Calculations on HfCl4 adsorbed on a full inhibitor layer of aniline (bound by aniline + OH* → C6H6N* + H2O; 2.7 per nm²), less one molecule per cell, on amorphous MoO₃ with an OH density of 4.1 nm⁻², as a model of native Mo oxide (1.46 nm² cell) with transition-state theory on optB88-vdW//r²SCAN+rVV10 (remark: not checked against measurements; one patch of a glass that a learned potential made; with estimated vibrations) yield an Arrhenius parameter Ea of molecular desorption at 250 °C of 1.40 eV, a decadic logarithm of the molecular desorption rate constant in s⁻¹ at 150 °C of 1.1, a decadic logarithm of the molecular desorption rate constant in s⁻¹ at 250 °C of 4.3 and a decadic logarithm of the molecular desorption rate constant in s⁻¹ at 350 °C of 6.5.
With r²SCAN+rVV10, we obtain for the reaction Ga-O-H* + HfCl4 → Ga-O-HfCl3* + HCl (next cycle's ligand exchange; following O-H* + GaMe3 → O-GaMe2* + CH4 and then O-GaMe2* + H2O → O-GaMe(OH)* + CH4 and then O-GaMe(OH)* + H2O → O-Ga(OH)2* + CH4; the grafted Ga is bonded to one O and one OH of the surface) on SiO₂(101) surface (α-cristobalite) bearing 4.9 OH/nm² as single silanols (1.63 nm² cell) a Bader partial charge of the reacting oxygen atom at the transition state of -1.28 e, a Bader partial charge of the reacting hydrogen atom at the transition state of 0.36 e, a Bader partial charge of the reacting hafnium atom at the transition state of 2.55 e and a Bader partial charge of the reacting chlorine atom at the transition state of -0.34 e.
With HSE06, we obtain for a C_In center in monoclinic ordered In₀.₁₂₅Al₀.₈₇₅N in Cm (an ordered alloy) (remark: a charge may not be stable; the host's gap may be too narrow; this method missed its lab check) a (+/0) defect level above the top of the valence band of 3.87 eV, a (+/0) defect level below the bottom of the conduction band of 0.68 eV, a (0/-) defect level above the top of the valence band of 3.93 eV and a (0/-) defect level below the bottom of the conduction band of 0.62 eV.
Calculations on an isolated pair of neutral N and Ga atoms (lowest electronic state found, relative to the separate atoms) with scalar-relativistic CCSD(T) (remark: not checked against measurements) yield an interaction energy ΔE_int at 0.9 Å of 49.63 eV, an interaction energy ΔE_int at 1 Å of 29.65 eV, an interaction energy ΔE_int at 1.1 Å of 16.92 eV, an interaction energy ΔE_int at 1.2 Å of 8.915 eV, an interaction energy ΔE_int at 1.3 Å of 4.025 eV and an interaction energy ΔE_int at 1.4 Å of 1.445 eV.
Calculations on tetragonal Mo₃B₂ in P4/mbm (r2SCAN structure) with LAK + Boltzmann transport with a constant mean free path (remark: not checked against measurements) yield an orbital magnetoresistance with the field perpendicular to the current (three-axis average, field × mean free path = 100 T nm) of 1.8 %, an orbital magnetoresistance with the field perpendicular to the current (three-axis average, field × mean free path = 1000 T nm) of 35 %, a relative resistivity change from orbital motion in a longitudinal magnetic field, averaged over three axes at Bℓ = 100 T nm of 0.77 % and a relative resistivity change from orbital motion in a longitudinal magnetic field, averaged over three axes at Bℓ = 1000 T nm of 13 %.
With transition-state theory on optB88-vdW//r²SCAN+rVV10, we obtain for the reaction Ru(tmm)(CO)3 → C7H5O3Ru* + H* (by C-H scission; Ru(tmm)(CO)3 = tricarbonyl(trimethylenemethane)ruthenium) on amorphous WO₃ surface bearing 4.1 OH groups per square nanometer, a model of the native oxide on W metal (1.46 nm² cell, gas at 10 Pa) (remark: r2SCAN+rVV10 missed its lab check on sticking probabilities; one patch of a glass that a learned potential made; with estimated vibrations) a lg(k/s⁻¹) for the reaction starting from the adsorbed state, 250 °C of -5.9.
Calculations on a two-atom system of uncharged Ni and Bi in free space (lowest electronic state found, classical scattering by the repulsive part of the potential, by centre-of-mass energy) with scalar-relativistic ωB97M-V (remark: not checked against measurements) yield a cross section for momentum transfer at an energy of 100 eV of 4.72 Å², a cross section for momentum transfer at an energy of 300 eV of 3.06 Å², a cross section for momentum transfer at an energy of 1000 eV of 1.72 Å² and a cross section for momentum transfer at an energy of 3000 eV of 0.953 Å².
Calculations on the Hᵢ–Si_La center in hexagonal lanthanum(III) oxide in P3̄m1 (in its lowest form at each charge) with DD-r²SCAN (remark: not checked against measurements) yield a P_min (q = 0), lowest principal value of the elastic dipole tensor Pij (P > 0 for expansion) of -9.7 eV, a median of the three elastic dipole tensor eigenvalues for the defect with charge 0 (positive when the crystal tends to expand) of -7.1 eV and a largest eigenvalue of the defect force-dipole tensor at charge 0 (positive when the defect expands the lattice) of 3.1 eV.
With DD-RSH-CAM, we obtain for a Sb_Ga center in gallium monoarsenide (remark: spin-orbit coupling matters here, and is left out) a (2+/+) defect level above the top of the valence band of 0.81 eV, a (2+/+) defect level below the bottom of the conduction band of 0.76 eV, a (+/0) defect level above the top of the valence band of 1.10 eV and a (+/0) defect level below the bottom of the conduction band of 0.47 eV.
Calculations on CH₃CH₂CH₂CH(ads) on Al-terminated CuAl₂(001), θ phase with rev-vdW-DF2 yield a shortest adsorbate-to-substrate C–Al bond distance of 2.00 Å and a r(C–C) within the adsorbate of 1.53 Å.
With PBE0-D3(BJ), we obtain for the gas-phase reaction GeH3F → GeH2 + HF a magnitude of the imaginary frequency at the transition state of 1362 cm-1, a Ge-H distance of the breaking bond at the TS of 1.633 Å, a Ge-F distance of the breaking bond at the TS of 2.042 Å and a TS F-H bond distance (bond being made) of 1.255 Å.
With LAK with a full core hole on r²SCAN geometries, we obtain for an O atom (of a hydroxyl; neighbours Ga at 1.90 Å (which has 4 O), Ga at 1.97 Å (5 O); H at 0.971 Å; 0.97 Å from the defect) at interstitial H (charge +1; as a hydroxyl; nearest metals Ga at 2.4 Å, Ga at 2.4 Å, Zn at 2.4 Å, Ga at 2.7 Å and Zn at 2.8 Å) in a-In–Ga–Zn–O with cation ratio In:Ga:Zn = 1:2:1 (1 eV broadening, energy scale calibrated to ZnO's measured peak) (remark: not checked against measurements; a learned potential made the glass) an O K-edge peak absorption cross section (single peak) of 1.70 Mb.